Simulation summary

Compound & Case & Theory & Remark & Electron affinity measured from the bulk EC to the mean of the two surface vacuum levels [eV] \\
\hline
freestanding Hf0.5Zr0.5O2 membrane with (001) faces and 6 cation layers, derived from the centrosymmetric Pbcn polymorph & Miller indices referred to a 5.0 × 5.7 × 5.2 Å cell, alternating Hf and Zr planes, clean surface & one-shot HSE06 on r2SCAN+rVV10 orbitals and geometries & not checked against measurements; the k-mesh can miss a band edge & 1.94 \\
unsupported ultrathin film of rutile-phase TiO2 (P42/mnm) consisting of 6 cation planes parallel to (100) & before adsorption & r2SCAN+rVV10 & not checked against measurements; the k-mesh can miss a band edge & 5.48 \\
a free-standing (010) film of 2 cation layers cut from non-polar orthorhombic (Pbcn) HfO2 & indexed on a 4.9 × 5.7 × 5.2 Å cell, bare & HSE06 on r2SCAN+rVV10 geometries & not checked against measurements; the k-mesh can miss a band edge & 2.12 \\
substrate-free cubic CeO2 film (Fm-3m fluorite phase, (110) orientation, 8 cation layers) & HF coverage of 4 per 42 Å² on each side & r2SCAN+rVV10 & not checked against measurements; sensitive to the arrangement of H; the k-mesh can miss a band edge & 5.49 \\
unsupported (100) nanosheet of 8 cation layers taken from cubic rock-salt MgO (Fm-3m) & clean film held at -2% biaxial lattice strain & r2SCAN+rVV10 & not checked against measurements; the k-mesh can miss a band edge & -0.60 \\
unsupported (110) nanosheet of 6 cation layers taken from cubic rock-salt AlN (Fm-3m) & before adsorption & HSE06 on r2SCAN+rVV10 geometries & not checked against measurements; the k-mesh can miss a band edge & -0.14 \\
free-standing (100) slab of polar orthorhombic (Pca21) ZrO2 with 6 cation layers & polar c axis, 1 O replaced with F (2 F per O) on each face of a 26 Å² surface cell & one-shot HSE06 on r2SCAN+rVV10 orbitals and geometries & not checked against measurements; the k-mesh can miss a band edge & 3.32 \\
free-standing α-Al2O3(0001) slab (corundum, R-3c) with 8 cation layers & indexing cell 4.8 × 4.8 × 13.0 Å, biaxial strain: -2%, adsorbates: none & r2SCAN+rVV10 & not checked against measurements; the k-mesh can miss a band edge & -1.30 \\